1. wurtzite OZn [P6$_3$mc], Sn incorporated on the Zn sublattice paired with a H interstitial defect (Sn$_{\mathrm{Zn}}$–H$_{\mathrm{i}}$), μ$_{tot}$(q = +3) = 0 μB, μ$_{tot}$(q = +2) = 1 μB, q = +3 in a metastable atomic configuration: HISS (remark: one charge is never the lowest (negative U); the pair isn't bound at some charges; one vibration describes it poorly; from an extrapolated curve; such values missed their lab check) Huang–Rhys factor in charge state +2, starting from the geometry of charge state +3 23
2. hexagonal La$_2$O$_3$ [P$\bar{3}$m1], Ti incorporated on the La sublattice (Ti$_{\mathrm{La}}$), μ$_{tot}$(q = 0) = 1 μB, μ$_{tot}$(q = -1) = 0 μB, q = 0 in a metastable atomic configuration: r2SCAN (remark: the spin is unsure; one vibration describes it poorly; such values missed their lab check) Huang–Rhys factor in charge state 0, starting from the geometry of charge state -1 37, effective phonon energy at charge 0, 0/-1 configuration coordinate 23 meV, effective phonon energy at charge -1, 0/-1 configuration coordinate 17 meV
3. beta-Ga$_2$O$_3$ [C2/m], S incorporated on the O sublattice (S$_{\mathrm{O}}$), O site type: 3 × Ga at mean 1.91 Å, spin polarization 0 μB at q = +2 and 1 μB at q = +1: r2SCAN (remark: one charge is never the lowest (negative U); one vibration describes it poorly; from an extrapolated curve; such values missed their lab check) Huang–Rhys factor in charge state +2, starting from the geometry of charge state +1 31, Huang–Rhys factor in charge state +1, starting from the geometry of charge state +2 68
4. quartz (O$_2$Si) [P3$_2$21], P incorporated on the Si sublattice paired with a Si monovacancy (P$_{\mathrm{Si}}$–V$_{\mathrm{Si}}$), N↑ − N↓ equivalent to 2 μB at q = +1 and 1 μB at q = 0: DD-r2SCAN (remark: one vibration describes it poorly; such values missed their lab check) Huang–Rhys factor in charge state +1, starting from the geometry of charge state 0 44, effective phonon energy at charge +1, +1/0 configuration coordinate 55 meV, Huang–Rhys factor in charge state 0, starting from the geometry of charge state +1 70, effective phonon energy at charge 0, +1/0 configuration coordinate 66 meV, emission bandwidth at 0 K for electron capture by a center of charge +1 0.52 eV, photoluminescence linewidth at 0 K for recombination of a valence-band hole with the defect in charge state 0 0.62 eV
5. monoclinic HfO$_2$ [P2$_1$/c], In incorporated on the Hf sublattice paired with Lu incorporated on the Hf sublattice (In$_{\mathrm{Hf}}$–Lu$_{\mathrm{Hf}}$), N↑ − N↓ equivalent to 0 μB at q = 0 and 1 μB at q = -1: HSE06 (remark: one charge is never the lowest (negative U); one vibration describes it poorly; from an extrapolated curve; such values missed their lab check) Huang–Rhys factor in charge state 0, starting from the geometry of charge state -1 36
6. β-Si3N4 [P63/m], O on N's site next to interstitial H, on the N site with 3 Si neighbours at a mean 1.74 Å, net spin 1 μB at charge -1 and 0 μB at charge -2, in a metastable form at charge -1: r2SCAN (remark: one charge is never the lowest (negative U); it has rearranged away from the named sites; the pair isn't bound at some charges; one vibration describes it poorly; such values missed their lab check) Huang–Rhys factor in charge state -1, starting from the geometry of charge state -2 33, effective phonon energy at charge -1, -1/-2 configuration coordinate 50 meV, Huang–Rhys factor in charge state -2, starting from the geometry of charge state -1 44, effective phonon energy at charge -2, -1/-2 configuration coordinate 41 meV, photoluminescence linewidth at 0 K for recombination of a valence-band hole with the defect in charge state -2 0.50 eV
7. zinc-blende AsGa [F$\bar{4}$3m], F incorporated on the As sublattice (F$_{\mathrm{As}}$), N↑ − N↓ equivalent to 1 μB at q = +1 and 0 μB at q = 0: HISS (remark: one charge is never the lowest (negative U); it has rearranged away from the named sites; one vibration describes it poorly; from an extrapolated curve; such values missed their lab check) Huang–Rhys factor in charge state +1, starting from the geometry of charge state 0 93